Calculated properties

Calculations on Tl2PdF4 [C2/m, monoclinic] with r²SCAN yield a hole effective mass mh* at 10° to the [101] axis of 1.1 m0, an effective hole mass parallel to b of 1.5 m0 and a hole effective mass mh* at 30° to the [10−1] axis of 2.6 m0.
Calculations on Ni4Al11 [P-1, triclinic] with r²SCAN yield a Ni 3d electron count per atom (filled states) of 8.9, a nickel 3d band centre (filled states only, Fermi level at zero) of -2.86 eV, an Al 3p electron count per atom (filled states) of 2.2 and an aluminum 3p band centre (filled states only, Fermi level at zero) of -4.71 eV.
Calculations on Sc6Mg5Ge [Cmmm, orthorhombic] with r²SCAN yield a volume per atom of 22.1 Å³/atom.
Calculations on ScZrAu2Zn2 [P-3m1, trigonal] with r²SCAN yield a Sc 3d electron count per atom (filled states) of 2.0, a scandium 3d band centre (filled states only, Fermi level at zero) of -2.03 eV, a Zr 4d electron count per atom (filled states) of 3.4, a zirconium 4d band centre (filled states only, Fermi level at zero) of -2.13 eV, an Au 5d electron count per atom (filled states) of 9.6 and a gold 5d band centre (filled states only, Fermi level at zero) of -5.14 eV.
With r2SCAN+rVV10 shifted to the HSE06 gap, we obtain for RbNdTe2 [R-3m, rhombohedral] an ordinary refractive index at 589 nm of 2.89 and a refractive index along the c axis at 589 nm of 2.58.
With HSE06, we obtain for NaCeSn2Cl8 [P-1, triclinic] a computed VBM–CBM gap of 4.08 eV.
With r²SCAN, we obtain for Zr2CoSn2 [C2/m, monoclinic] a logarithmic volume derivative of the magnetic moment of 2.24 and a modulus of hydrostatic compression of 113 GPa.
With r²SCAN, we obtain for NaCd(CO3)2 [C2/c] a volume per atom of 12.2 Å³/atom.
Calculations on cerium(IV) molybdate [P-3m1, trigonal] with r2SCAN+rVV10 yield a mean atoms-in-molecules (AIM) charge on Ce of 2.55 e, a mean atoms-in-molecules (AIM) charge on Mo of 2.74 e and a mean atoms-in-molecules (AIM) charge on O of -1.00 e.
With r²SCAN, we obtain for BaAg9Zn3 [C2/m, monoclinic] a plasma energy ħω_p of 5.25 eV, a Fermi velocity vF (rms) of 7.55 ×10⁵ m/s, a ρ0 × λ of 14.4 ×10⁻¹⁶ Ω m², an ωp,min of 5.06 eV, a plasma frequency along the direction where it is highest of 5.49 eV and a ρλ product along the best axis of 13.4 ×10⁻¹⁶ Ω m².
Calculations on K4LiPa3Se8 [R-3m] with r2SCAN+rVV10 yield an E_form of -1.59 eV atom⁻¹.
Calculations on Ba2MoN3 [Cmce, orthorhombic] with r²SCAN yield an average Bader volume per Ba atom of 26.1 Å³, an average Bader volume per Mo atom of 12.7 Å³ and an average Bader volume per N atom of 17.8 Å³.